r2SCAN ΔSCF on HSE06 geometries gives a Si atom (bonded to 3 N at 1.64 to 1.69 Å; 2.1 Å from the defect's centre; 1.8 Å into the amorphous Si3N4 from the interface at the metal face (0001) of Al0.25Ga0.75N) at an N vacancy (charge +3; 1.2 Å into the amorphous Si3N4 from the interface at the metal face (0001) of Al0.25Ga0.75N) in a stack of Si3N4 on the polar faces of Al0.25Ga0.75N (remark: atoms' shifts narrowly missed their lab check; one small model of the interface; a final state kept from drawing electrons into an empty level; the frozen core made Si's shifts 12% too large in test molecules) a core-level Si 2p binding-energy shift (relative to the same atom without the defect) of 1.88 eV.
HSE06 ΔSCF gives a Si atom (bonded to 3 O at 1.61 to 1.65 Å and 1 Si at 2.52 Å; 1.3 Å from the defect's centre; 5.6 Å into the amorphous SiO2 from the other interface) at an O vacancy (charge 0; 5.6 Å into the amorphous SiO2 from the interface) in a stack of SiO2/Si0.75Ge0.25(001) strained to Si (remark: atoms' shifts narrowly missed their lab check; one small model of the interface; the alloy is an ordered stand-in; the frozen core made Si's shifts 12% too large in test molecules) a core-level Si 2p binding-energy shift (relative to the same atom without the defect) of -0.62 eV.
PBEsol ΔSCF on r2SCAN geometries predicts that the silicon–silicon complex (Si_Zr–Si_Zr) in baddeleyite (ZrO2) (charge 0, atom: Si with 4 O at 1.65 to 1.67 Å, part of the defect) (remark: such values missed their lab check; the frozen core may make Si's shifts 10 to 20% too large) has a core-level Si 2p binding-energy shift (relative to Si on Zr's site at charge 0) of -0.51 eV.
r2SCAN ΔSCF on HSE06 geometries gives a Si atom (bonded to 2 O at 1.74 to 1.96 Å, 2 C at 1.93 to 1.99 Å and 1 Si at 2.38 Å; 1.7 Å from the defect's centre; 0.5 Å into the 4H-SiC from the interface) at a C vacancy (charge 0; 0.8 Å into the 4H-SiC from the interface) in a stack of SiO2 on 4H-SiC(11-20) (remark: atoms' shifts narrowly missed their lab check; one small model of the interface; atoms move off their sites; the frozen core made Si's shifts 12% too large in test molecules) a core-level Si 2p binding-energy shift (relative to the same atom without the defect) of 0.42 eV.
PBEsol ΔSCF on HSE06 geometries predicts that a Si atom (bonded to 1 H at 1.71 Å and 4 Si at 2.33 to 2.53 Å; bonded to the added H; 6.3 Å into the Si from the interface) at interstitial H (charge -1; 7.3 Å into the Si from the interface) in a stack of fully strained Si0.5Ge0.5 on Si(001) (remark: atoms' shifts narrowly missed their lab check; one small model of the interface; the frozen core made Si's shifts 12% too large in test molecules) has a core-level Si 2p binding-energy shift (relative to the same atom without the defect) of -0.37 eV, an initial-state part of the Si 2p shift (relative to the same atom without the defect) of -0.38 eV and a final-state (screening) part of the Si 2p shift (relative to the same atom without the defect) of 0.01 eV.
PBEsol ΔSCF on r2SCAN geometries gives a Si atom (bonded to 3 O at 1.62 to 1.68 Å and 1 Si at 2.46 Å; 1.4 Å from the defect's centre; 3.5 Å into the amorphous SiO2 from the electrode's outer plane) at an O vacancy (3.9 Å into the amorphous SiO2 from the electrode's outer plane) in a stack of amorphous SiO2 layer between (001)-oriented TiN electrodes with an additional 1.7 oxygen atoms per square nanometre (remark: atoms' shifts narrowly missed their lab check; one small model of the interface; the shift's zero is unsure by a few tenths of an eV; the frozen core made Si's shifts 12% too large in test molecules) a core-level Si 2p binding-energy shift (relative to the mean line 3 to 5.5 Å from the metal in the amorphous SiO2 without the defect) of -1.10 eV, an initial-state part of the Si 2p shift (relative to the mean line 3 to 5.5 Å from the metal in the amorphous SiO2 without the defect) of -0.35 eV and a final-state (screening) part of the Si 2p shift (relative to the mean line 3 to 5.5 Å from the metal in the amorphous SiO2 without the defect) of -0.75 eV.
HSE06 ΔSCF gives a Si atom (bonded to 2 N at 1.64 to 1.66 Å and 1 Si at 2.26 Å; 1.7 Å from the defect's centre; 4.6 Å into the amorphous Si3N4 from the interface at the Ga face (0001) of GaN) at an N vacancy (charge +1; 5.1 Å into the amorphous Si3N4 from the interface at the Ga face (0001) of GaN) in a stack of polar-oriented GaN with Si3N4 overlayers (remark: atoms' shifts narrowly missed their lab check; one small model of the interface; includes a wider rearrangement of the stack; atoms move off their sites; a lower structure may be missing; the frozen core made Si's shifts 12% too large in test molecules) a core-level Si 2p binding-energy shift (relative to the same atom without the defect) of 0.21 eV.
r2SCAN ΔSCF on HSE06 geometries gives a Si atom (bonded to 1 F at 1.61 Å and 3 Si at 2.33 to 2.37 Å; bonded to the added F; 0.6 Å into the Si from the interface) at a Si dangling bond (backed by three Si, a model of the Pb1 centre) with added F (charge 0; at the interface) in a stack of nitrided Si(001)/SiO2 stack (remark: atoms' shifts narrowly missed their lab check; one small model of the interface; the frozen core made Si's shifts 12% too large in test molecules) a core-level Si 2p binding-energy shift (relative to the same atom without the defect) of 1.00 eV.
PBEsol ΔSCF on r2SCAN geometries predicts that a bismuth atom occupying a hafnium lattice site (Bi_Hf) in zircon-type HfSiO4 (charge -1, atom: Si with 4 O at 1.61 to 1.63 Å, 3.0 Å from the defect) (remark: such values missed their lab check; the frozen core may make Si's shifts 10 to 20% too large) has a core-level Si 2p binding-energy shift (relative to the perfect crystal) of -0.48 eV.
PBEsol ΔSCF on HSE06 geometries gives a Si atom (bonded to 3 O at 1.61 to 1.63 Å and 1 Si at 2.38 Å; 1.3 Å from the defect's centre; 2.3 Å into the amorphous SiO2 from the SiO2/HfO2 interface nearest the channel's upper face) at an O vacancy (charge 0; 2.1 Å into the amorphous SiO2 from the SiO2/HfO2 interface nearest the channel's upper face) in a stack of Si(001)/SiO2/HfO2 stack (remark: atoms' shifts narrowly missed their lab check; one small model of the interface; the frozen core made Si's shifts 12% too large in test molecules; includes this model's interface dipole) a core-level Si 2p binding-energy shift (relative to the mean line inside the Si without the defect) of 2.76 eV, an initial-state part of the Si 2p shift (relative to the mean line inside the Si without the defect) of 1.11 eV and a final-state (screening) part of the Si 2p shift (relative to the mean line inside the Si without the defect) of 1.65 eV.
r2SCAN ΔSCF predicts that Cd on Ga's site next to Si on Ga's site in zinc-blende GaP (F-43m) (charge 0, atom: Si with 4 P at 2.24 to 2.29 Å, part of the defect) (remark: such values missed their lab check; one k-point can split like atoms by about 0.3 eV; the frozen core may make Si's shifts 10 to 20% too large) has a core-level Si 2p binding-energy shift (relative to Si on Ga's site at charge +1) of -0.35 eV, an initial-state part of the Si 2p shift (relative to Si on Ga's site at charge +1) of -0.36 eV and a final-state (screening) part of the Si 2p shift (relative to Si on Ga's site at charge +1) of 0.01 eV.
r2SCAN ΔSCF on HSE06 geometries gives a Si atom (bonded to 4 N at 1.69 to 1.79 Å; 2.8 Å from the defect's centre; 3.1 Å into the amorphous Si3N4 from the interface) at interstitial H (charge +1; 4.2 Å into the amorphous Si3N4 from the interface) in a stack of Si3N4 on Si(001) (remark: atoms' shifts narrowly missed their lab check; one small model of the interface; the frozen core made Si's shifts 12% too large in test molecules) a core-level Si 2p binding-energy shift (relative to the same atom without the defect) of 0.37 eV.
r2SCAN ΔSCF predicts that a Si atom (bonded to 3 O at 1.65 to 1.71 Å and 1 C at 1.84 Å; bonded to the added C; 3.0 Å into the amorphous SiO2 from the electrode's outer plane) at C on O's site (1.4 Å outside the electrode's outer plane) in a stack of amorphous SiO2 between Mo(110) electrodes with 1.8 more O per nm² (remark: atoms' shifts narrowly missed their lab check; one small model of the interface; the stack has a lower, rebuilt form; the shift's zero is unsure by a few tenths of an eV; the frozen core made Si's shifts 12% too large in test molecules) has a core-level Si 2p binding-energy shift (relative to the mean line 3 to 5.5 Å from the metal in the amorphous SiO2 without the defect) of -1.70 eV.
HSE06 ΔSCF on r2SCAN geometries predicts that the silicon–beryllium complex (Si_C–Be_C) in C (#227) (charge 0, atom: Si with 6 C at 1.80 to 2.27 Å and 1 Be at 1.95 Å, part of the defect) (remark: such values missed their lab check; one k-point can split like atoms by about 0.3 eV; the frozen core may make Si's shifts 10 to 20% too large) has a core-level Si 2p binding-energy shift (relative to Si on C's site at charge 0) of 1.03 eV.
HSE06 ΔSCF predicts that a Si atom (bonded to 3 O at 1.64 to 1.66 Å and 1 Si at 2.48 Å; 1.3 Å from the defect's centre; 4.2 Å into the amorphous Si4O5N2 from the interface) at an O vacancy (charge 0; 4.2 Å into the amorphous Si4O5N2 from the interface) in a stack of Si4O5N2 on (001)-oriented Si (remark: atoms' shifts narrowly missed their lab check; one small model of the interface; the frozen core made Si's shifts 12% too large in test molecules; includes this model's interface dipole) has a core-level Si 2p binding-energy shift (relative to the mean line inside the Si without the defect) of 3.42 eV.
r2SCAN ΔSCF gives the sulfur–oxygen complex (S_C–O_C) in 4H-SiC (4H polytype, charge +2, on the C site with 4 Si at 1.89 Å, atom: Si with 2 C at 1.87 to 1.88 Å, 1 O at 1.95 Å, 1 Si at 2.41 Å and 1 S at 2.46 Å, 2.0 Å from the defect) (remark: such values missed their lab check; the frozen core may make Si's shifts 10 to 20% too large) a core-level Si 2p binding-energy shift (relative to the same site in the perfect crystal) of 1.23 eV, a core-level Si 2p binding-energy shift (relative to the mean over Si's sites in the perfect crystal) of 1.25 eV, an initial-state part of the Si 2p shift (relative to the same site in the perfect crystal) of 1.47 eV and a final-state (screening) part of the Si 2p shift (relative to the same site in the perfect crystal) of -0.24 eV.
r2SCAN ΔSCF on HSE06 geometries gives a Si atom (bonded to 1 H at 1.55 Å, 2 Si at 2.36 to 2.38 Å and 1 P at 2.37 Å; bonded to the added H and P; 1.3 Å into the Si0.75Ge0.25 from the Si0.75Ge0.25/SiO2 interface at the channel's upper face) at P on Si's site with added H (charge 0; 1.9 Å into the Si0.75Ge0.25 from the Si0.75Ge0.25/SiO2 interface at the channel's upper face) in a stack of HfO2/SiO2 on strained Si0.75Ge0.25(001) with the in-plane lattice constant of Si (remark: atoms' shifts narrowly missed their lab check; one small model of the interface; the alloy is an ordered stand-in; the frozen core made Si's shifts 12% too large in test molecules) a core-level Si 2p binding-energy shift (relative to the mean line inside the Si0.75Ge0.25 without the defect) of 0.28 eV.
HSE06 ΔSCF gives a Si atom (bonded to 4 N at 1.71 to 1.84 Å; 3.1 Å from the defect's centre; 6.9 Å into the amorphous Si3N4 from the other interface) at an N vacancy (charge -2; spin moment 1 μB; 4.6 Å into the amorphous Si3N4 from the interface) in a stack of SiO2 on Si3N4 (remark: atoms' shifts narrowly missed their lab check; one small model of the interface; the mean of any spin-split line; atoms move off their sites; the frozen core made Si's shifts 12% too large in test molecules) a core-level Si 2p binding-energy shift (relative to the mean line inside the amorphous Si3N4 without the defect) of -0.77 eV.
PBEsol ΔSCF on HSE06 geometries gives a Si atom (bonded to 5 O at 1.69 to 1.79 Å; bonded to the added O; 2.1 Å into the amorphous SiO2 from the interface) at interstitial O (charge -2; 1.6 Å into the amorphous SiO2 from the interface) in a stack of amorphous InGaZnO4 capped with amorphous SiO2 (remark: atoms' shifts narrowly missed their lab check; one small model of the interface; includes a wider rearrangement of the stack; atoms move off their sites; the frozen core made Si's shifts 12% too large in test molecules) a core-level Si 2p binding-energy shift (relative to the same atom without the defect) of -1.33 eV, an initial-state part of the Si 2p shift (relative to the same atom without the defect) of -1.06 eV and a final-state (screening) part of the Si 2p shift (relative to the same atom without the defect) of -0.27 eV.
PBEsol ΔSCF on r2SCAN geometries predicts that a gold atom occupying a silicon lattice site (Au_Si) in zinc-blende Si0.5Ge0.5 (#216) (an ordered alloy, charge -1, atom: Si with 4 Ge at 2.35 to 2.40 Å, 4.0 Å from the defect) (remark: such values missed their lab check; the ground state's spin is unsure; one k-point can split like atoms by about 0.3 eV; the frozen core may make Si's shifts 10 to 20% too large) has a core-level Si 2p binding-energy shift (relative to the perfect crystal) of -0.40 eV.
PBEsol ΔSCF on HSE06 geometries predicts that a Si atom (bonded to 1 O at 1.66 Å and 3 Si at 2.41 to 2.47 Å; 1.4 Å from the defect's centre; 0.6 Å into the Si from the interface) at an O vacancy (charge 0; 0.1 Å into the Si from the interface) in a stack of Si2N2O on Si(001) (remark: atoms' shifts narrowly missed their lab check; one small model of the interface; the frozen core made Si's shifts 12% too large in test molecules) has a core-level Si 2p binding-energy shift (relative to the same atom without the defect) of -0.49 eV, an initial-state part of the Si 2p shift (relative to the same atom without the defect) of -0.16 eV and a final-state (screening) part of the Si 2p shift (relative to the same atom without the defect) of -0.33 eV.
HSE06 ΔSCF predicts that a Si atom (bonded to 3 Ge at 2.36 to 2.38 Å and 1 Si at 2.38 Å; 5.5 Å from the defect's centre; 6.0 Å into the Si0.5Ge0.5 from the Si0.5Ge0.5/SiO2 interface at the channel's upper face) at interstitial H (charge +1; 8.1 Å into the Si0.5Ge0.5 from the Si0.5Ge0.5/SiO2 interface at the channel's lower face) in a stack of HfO2/SiO2 on Si0.5Ge0.5(001) strained to Si (remark: atoms' shifts narrowly missed their lab check; one small model of the interface; the alloy is an ordered stand-in; includes a wider rearrangement of the stack; atoms move off their sites; the frozen core made Si's shifts 12% too large in test molecules) has a core-level Si 2p binding-energy shift (relative to the same atom without the defect) of 0.22 eV.
r2SCAN ΔSCF on HSE06+D3(BJ) geometries gives a Si atom (bonded to 4 O at 1.57 to 1.77 Å; 3.4 Å from the defect's centre; 4.5 Å into the amorphous SiO2 from the interface) at an O vacancy (charge +2; 2.7 Å into the amorphous SiO2 from the interface) in a stack of amorphous SiO2 on monolayer MoS2 (remark: atoms' shifts narrowly missed their lab check; one small model of the interface; atoms move off their sites; not converged with the cell's size; the frozen core made Si's shifts 12% too large in test molecules) a core-level Si 2p binding-energy shift (relative to the same atom without the defect) of 1.69 eV.
r2SCAN ΔSCF gives Hf on Al's site next to Si on Al's site in wurtzite AlN (P63mc) (charge 0, atom: Si with 4 N at 1.82 to 2.10 Å, part of the defect) (remark: such values missed their lab check; the frozen core may make Si's shifts 10 to 20% too large) a core-level Si 2p binding-energy shift (relative to Si on Al's site at charge +1) of -1.83 eV, an initial-state part of the Si 2p shift (relative to Si on Al's site at charge +1) of -1.34 eV and a final-state (screening) part of the Si 2p shift (relative to Si on Al's site at charge +1) of -0.49 eV.